DFT results

Q: What does PET-OMAD-S (machine-learned potential) give for Ba2Cu2PAs (P-6m2) (+3% biaxial strain in the (10-10) plane)?
A: The energy relative to the unstrained cell is 14.80 meV/atom and the mean in-plane stress, positive in tension is 3.121 GPa.

Task: estimate the DFT (PBEsol) result for FeNiSn (F-43m).
Answer: magnetic moment 1.11 μB/atom

Q: What does r2SCAN meta-GGA give for MgCd2Te3 (C2)?
A: The volume is 31.0 Å³/atom.

Task: estimate the r²SCAN+rVV10 result for RbLiAg2Te2 (P-3m1).
Answer: theoretical smallest direct gap 1.026 eV